Computed values

* TiPt(001) surface (No. 62), 5.4 Å film: DFT-PBEsol average nearest-neighbour interatomic distance 2.530 Å, film thickness (nucleus to nucleus) 3.721 Å, closest atom–atom distance 2.499 Å
* antifluorite Mg$_2$Ge(110) surface (No. 225), 9.0 Å film: DFT (r2SCAN) average nearest-neighbour interatomic distance 2.712 Å, film thickness (nucleus to nucleus) 6.778 Å, closest atom–atom distance 2.686 Å
* paolovite (Pd$_2$Sn), (010) facet, 8.7 Å film: DFT (r2SCAN) average nearest-neighbour interatomic distance 2.681 Å, film thickness (nucleus to nucleus) 6.804 Å, closest atom–atom distance 2.657 Å
* BaZnIn$_3$(100) surface (No. 107), 7.1 Å film: DFT (r2SCAN) average nearest-neighbour interatomic distance 2.964 Å, film thickness (nucleus to nucleus) 5.177 Å, closest atom–atom distance 2.747 Å
* ordered MgSe$_{0.5}$Te$_{0.5}$(110) surface (No. 123), 11.4 Å film: hybrid DFT (HSE06) average nearest-neighbour interatomic distance 2.741 Å, film thickness (nucleus to nucleus) 9.325 Å, closest atom–atom distance 2.582 Å
* BaAuSbSe3 (P21/m), (010) surface, 4.1 Å film: DFT (r2SCAN) average nearest-neighbour interatomic distance 2.611 Å, film thickness (nucleus to nucleus) 3.547 Å, closest atom–atom distance 2.452 Å
* FePd$_3$Cu(100) surface (No. 63), 5.8 Å film: DFT (r2SCAN) average nearest-neighbour interatomic distance 2.555 Å, film thickness (nucleus to nucleus) 3.981 Å, closest atom–atom distance 2.517 Å
* Sc2IrCo (Fm-3m), (110) surface, 4.4 Å film: DFT (r2SCAN) average nearest-neighbour interatomic distance 2.599 Å, film thickness (nucleus to nucleus) 2.387 Å, closest atom–atom distance 2.596 Å
* IrAsTe (P21/c), (100) surface, 12.4 Å film: DFT (r2SCAN) average nearest-neighbour interatomic distance 2.482 Å, film thickness (nucleus to nucleus) 10.56 Å, closest atom–atom distance 2.356 Å
* Cd5SSe4 (I-4), (100) surface, 9.5 Å film: hybrid DFT (HSE06) average nearest-neighbour interatomic distance 2.515 Å, film thickness (nucleus to nucleus) 9.423 Å, closest atom–atom distance 2.366 Å
* NbSn$_2$S$_4$Se$_2$ (No. 12), 2D sheet, 1 layer: r²SCAN+D3(BJ) average nearest-neighbour interatomic distance 2.545 Å, thickness t measured between outermost atomic centres 3.170 Å, cell parameter a 3.597 Å, b lattice parameter 19.63 Å
* MoRuGe, (11$\bar{2}$0)-oriented slab, about 8 Å thick (on the ordered crystal's own axes), with W for the outermost Ru: DFT-PBEsol average nearest-neighbour interatomic distance 2.564 Å, thickness t measured between outermost atomic centres 7.440 Å, minimum distance d$_{min}$ from a substitution site to any atom in the rest of the slab 2.610 Å
* YAuSi, (001)-oriented slab, about 12 Å thick (on the ordered crystal's own axes), with Nd for the outermost Y: DFT-PBEsol average nearest-neighbour interatomic distance 2.691 Å, thickness t measured between outermost atomic centres 10.81 Å, minimum distance d$_{min}$ from a substitution site to any atom in the rest of the slab 3.009 Å
* ordered CoGa$_{0.5}$Al$_{0.5}$, (110)-oriented slab, about 8 Å thick, with In for the outermost Al: DFT-PBEsol average nearest-neighbour interatomic distance 2.414 Å, thickness t measured between outermost atomic centres 7.074 Å, minimum distance d$_{min}$ from a substitution site to any atom in the rest of the slab 2.580 Å
* PdPtAs4 (P21/c), (001) surface, 6.0 Å film: DFT (r2SCAN) average nearest-neighbour interatomic distance 2.404 Å, film thickness (nucleus to nucleus) 4.212 Å, closest atom–atom distance 2.388 Å
* TiVCrMn(110) surface (No. 216), 8.2 Å film: DFT (r2SCAN) average nearest-neighbour interatomic distance 2.426 Å, film thickness (nucleus to nucleus) 6.367 Å, closest atom–atom distance 2.350 Å